When Co4Ni5(001) surface (I4/mmm, no. 139) (5.2 Å thick film) is calculated with PBEsol, the workfunction is 5.0 eV.
We ran PBEsol+SOC on Cu2Ni2Ru(11-20) surface (R-3m, no. 166) (6.4 Å thick film) and found that its workfunction is 4.6 eV.
We ran r²SCAN on Zn3Zr2(100) surface (Fdd2, no. 43) (6.9 Å thick film) and found that its workfunction is 3.7 eV.
When GaNbZr(100) surface (I4/mmm, no. 139) (9.6 Å thick film) is calculated with r²SCAN, the workfunction is 3.7 eV.
When the (11-20) surface of In3Cu2Co2Sb3 (P3m1) (8.3 Å film) is calculated with PBEsol, the workfunction is 4.4 eV.
We ran PBEsol on Al3Ru5Ti2(110) surface (P2/m, no. 10) (8.3 Å thick film) and found that its workfunction is 3.9 eV.
We ran r²SCAN on Cu2GeSTe2(100) surface (Imm2, no. 44) (8.3 Å thick film) and found that its workfunction is 5.2 eV.
When CrRuTa6(100) surface (I4/mmm, no. 139) (4.5 Å thick film) is calculated with vdW-DF-cx, the workfunction is 4.2 eV.
We ran r²SCAN+rVV10 on In2PdZr(010) surface (Cmcm, no. 63) (10.4 Å thick film) and found that its workfunction is 4.0 eV.
We ran PBEsol on Pd2Pt7(0001) surface (P-31m, no. 162) (6.8 Å thick film) and found that its workfunction is 5.9 eV.
When Hf4Ru5Sn(110) surface (P4/mmm, no. 123) (9.1 Å thick film) is calculated with r²SCAN, the workfunction is 4.4 eV.
We ran BLYP on HfZr2(10-10) surface (P6/mmm, no. 191) (8.6 Å thick film) and found that its workfunction is 3.1 eV.